Task: estimate the PW6B95-D3(BJ)//ωB97X-D3(BJ) result for gas-phase ligand exchange between RhCl(CO)2 and SiH(CH3)3 to form RhH(CO)2 and SiCl(CH3)3 (remark: not checked against measurements).
Answer: singlet TS enthalpy at 298 K with respect to the isolated reactants (step 2 of 2) -52.9 kJ/mol

Q: What does HSE06 on r2SCAN geometries give for a Zn atom (bonded to 4 O at 1.89 to 2.01 Å) in reduced-density amorphous InGaZnO4 (ρ = 5.24 g cm⁻³) (defect-free, melt-quenched sample 8) (remark: such values missed their lab check; a learned potential made the glass)?
A: The nuclear quadrupole coupling constant C_Q of ⁶⁷Zn is 22.6 MHz.

Task: estimate the RPBE//r2SCAN+rVV10 result for the reaction N-H* + HfCl4 → N-HfCl3* + HCl (first ligand exchange) on amorphous Si3N4 with 4.3 NH2 and 4.3 NH per nm² (surface supercell of 1.16 nm²) (remark: not checked against measurements; its edge-sharing tetrahedra may be unusually reactive; one patch of a glass that a learned potential made).
Answer: reaction energy ΔE, separated reactants → separated products 0.61 eV, energy of the adsorbed products relative to the separated reactants, before desorption 0.63 eV and desorption energy of the volatile product -0.01 eV

Task: estimate the HSE06 on r2SCAN geometries result for an H atom (neighbours Ga at 1.67 Å (which has 4 O), Ga at 1.94 Å (4 O); nearest O at 2.43 and 2.52 Å) at an O vacancy holding two H (charge +1; as one H on metal and a hydroxyl; the missing O was bonded to 3 Ga; nearest metals Ga at 1.8 Å, Ga at 1.9 Å, Ga at 2.3 Å, Zn at 2.8 Å and Ga at 3.0 Å) in amorphous Ga-Zn mixed oxide with a molar Ga-to-Zn ratio of 5:1 (remark: a learned potential made the glass; this form is never the stable one in HSE06).
Answer: local s spin magnetization inside the PAW sphere 0.005 electrons

Task: estimate the HSE06 result for CH_Te defect in free-standing single-layer 2H-MoTe2.
Answer: lowest-energy charge state for a mid-gap Fermi level -1 e, upper limit of the stable charge-state range 0.00 e and most negative stable charge state -1 e

Task: estimate the HSE06 result for Al-site As in YAG (Al5O12Y3) (Wyckoff 16a site, 6-fold coordinated by O, mean neighbour distance 1.92 Å) (remark: a further charge may be stable).
Answer: max. stable charge state q 2 e and lowest stable charge state 0.00 e

Task: estimate the ωB97X-D3(BJ) result for gaseous Ga(NH2)3⁺ (doublet, cation of: triamidogallium).
Answer: center-to-ligand d_min(Ga–N) 1.773 angstrom, maximum centre-to-ligand Ga–N distance 2.018 angstrom, N-Ga-N bond angle (min.) 107 ° and ∠(N–Ga–N)_max 145 °

Q: What does binary-encounter-Bethe (BEB) theory on Hartree-Fock orbitals with an ωB97M-V threshold give for gaseous TiCl4(SMe2) (name: tetrachloro(dimethyl sulfide)titanium) (remark: not checked against measurements; Hartree-Fock's electronic state may differ from DFT's)?
A: The kiz (Maxwellian, Te = 2 eV) is 3.9e-16 m³/s, the kiz (Maxwellian, Te = 3 eV) is 3.8e-15 m³/s, the kiz (Maxwellian, Te = 5 eV) is 2.8e-14 m³/s and the kiz (Maxwellian, Te = 10 eV) is 1.6e-13 m³/s.

Q: What does ωB97X-D3(BJ) give for the reactant complex of the gas-phase ligand exchange Al(CH3)2Cl + AlCl3 → Al(CH3)Cl2 + Al(CH3)Cl2 (singlet spin state)?
A: The Al–C distance (bond formed in the reaction) is 4.09 angstrom and the Mayer bond order of the Al–C bond formed in the reaction is 0.00.

Q: What does r2SCAN give for off-center O on Ni's site in NiSi2 (Fm-3m) (remark: the real crystal may never be dilute in its defects)?
A: The relaxation volume V_rel calculated with a supercell of 192 lattice sites is 4.4 Å^3, the shortest defect–Si distance is 1.66 angstrom, the off-centre displacement of the O defect atom from its site is 1.32 angstrom and the Bader charge on the O point-defect atom is -1.72 e.

Task: estimate the RPBE//rev-vdW-DF2 result for CH2NCCH on the (10-11) surface of ruthenium (remark: the same calculation in rev-vdW-DF2 missed its lab check).
Answer: adsorption energy, with more negative values meaning stronger binding -3.24 eV and E_form (ref. CH4(g), NH3(g), H2(g)) 4.23 eV

Task: estimate the PBEsol result for polar orthorhombic (space group No. 29) Hf0.5Zr0.5O2 co-substituted with Y (6.25% of cation sites) and Ti (3.12% of cation sites) plus compensating O-site vacancies (1.56% of O sites) (fully relaxed, single Zr15Hf14Y2TiO63 SQS) (remark: not checked against measurements).
Answer: lattice parameter a 5.238 angstrom, b 5.055 angstrom and unit-cell edge c 5.081 angstrom

Task: estimate the RPBE on rescaled r2SCAN geometries result for a free-standing 1.49 nm thick (001) film of TiSi2 (Fddd) (with a the shortest axis and c the longest, 7 atomic layers, 300 K, current along [100]) (remark: not checked against measurements).
Answer: ballistic conductance per width G/W at -0.2 eV relative to the Fermi level 10.2 G₀/nm, ballistic conductance per width G/W at -0.1 eV relative to the Fermi level 9.43 G₀/nm, ballistic conductance per width G/W at +0.1 eV relative to the Fermi level 9.99 G₀/nm and ballistic conductance per width G/W at +0.2 eV relative to the Fermi level 12.6 G₀/nm

Task: estimate the ωB97M-V//ωB97X-D3(BJ) result for the gas-phase dissociation Ru(EtCp)(CO)⁺ → Ru(EtCp) + CO⁺ (remark: not checked against measurements).
Answer: energy of dissociation at 0 K 10.22 eV

Task: estimate the optB88-vdW//rev-vdW-DF2 result for the reaction Pt(CH3)2(cod)* → Pt(cyclo[CH2CH2CHCHCH2CHCHCH])(CH3)2* + H* on Si-terminated PtSi(011) (axes b < a < c) (cod: 1,5-cyclooctadiene) (remark: this method puts whole depositions too far uphill).
Answer: ΔE_rxn (species adsorbed separately) -0.45 eV

Q: What does r2SCAN + transition-state theory with r2SCAN vibrations give for AlAu (P21/m) (Al-rich by 0.2 at.%, β = 92°) (remark: this method missed its lab check on diffusion in compounds; a lower path may exist)?
A: The Arrhenius activation energy at 300 °C of the net-transport (not tracer) diffusivity of Al (across (001)) is 1.97 eV, the log10 of the net-transport (not tracer) diffusivity of Al in cm²/s at 100 °C (across (001)) is -25.4, the log10 of the net-transport (not tracer) diffusivity of Al in cm²/s at 300 °C (across (001)) is -17.6, the log10 of the net-transport (not tracer) diffusivity of Al in cm²/s at 400 °C (across (001)) is -15.0, the net-transport D0 of Al normal to (001) is 0.5 cm²/s and the activation volume of the net-transport (not tracer) diffusivity of Al (across (001)) is 0.89 atomic volumes.

Q: What does r2SCAN+rVV10 give for one Hf atom on free-standing monolayer 1H-MoS2 with three empty S columns about one ring (where it lands, in a periodic sheet of 75 atoms)?
A: The highest occupied level relative to vacuum on the atom side is -5.41 eV and the E_LUMO − E_vac (atom side) is -4.90 eV.

Task: estimate the HSE06 result for wurtzite Al0.67Sc0.33N alloyed with Zn and Hf at 8.33% and 8.33% of the cation sites, respectively (fully relaxed, single Al24Sc16Hf4Zn4N48 SQS) (remark: the same calculation in r2SCAN+rVV10 missed its lab check).
Answer: εxx^∞ (x ⊥ c) 5.05 and ε∞ parallel to c 5.36

Task: estimate the r2SCAN+rVV10 result for CF adsorbed on bare RuAl(110) (coverage 1.00 per nm², intact) (remark: at best metastable, as a reacted form is lower in r2SCAN+rVV10).
Answer: shortest bond from adsorbate C to surface Ru 1.92 angstrom and largest C-F bond length change upon adsorption 0.052 angstrom

Task: estimate the LAK result for L12 Cu3Pd (remark: not checked against measurements).
Answer: Fermi surface area (both spin channels included) 37.8 Å⁻², mean Fermi velocity vF 8.85 ×10⁵ m/s and DOS at EF 0.371 states/(eV atom)

Task: estimate the B2GP-PLYP-D3(BJ)//ωB97X-D3(BJ) result for the dissociative (e,2e) ionization of gas-phase RhF(CO)2 to CO⁺ and neutral RhF(CO) (remark: not checked against measurements; a ground state's spin is unsure).
Answer: thermochemical onset at 0 K 16.09 eV

Q: What does ωB97M-V//ωB97X-D3(BJ) give for the gas-phase dissociation Sn(iPr)(NMe2)⁻ → Sn(iPr) + NMe2⁻ (remark: not checked against measurements)?
A: The energy of dissociation at 0 K is 2.79 eV.

Task: estimate the rev-vdW-DF2//r2SCAN+rVV10 result for the reaction Al(CH3)3(g) → Al(CH3)2* + CH3* (dissociative adsorption; Al(CH3)2 goes to the N atom and CH3 to the Al atom) at two bonded surface atoms (bare Al and bare N) on AlN(11-20) surface without adsorbates (surface supercell of 1.07 nm²) (remark: not checked against measurements).
Answer: adsorption energy of the reactant before it reacts (negative values mean binding) -2.63 eV

Task: estimate the ωB97X-D3(BJ) result for gaseous FeCpH(CO)2⁺ (doublet, cation of: dicarbonyl(cyclopentadienyl)hydridoiron).
Answer: Cp–Fe–H bond angle 111 °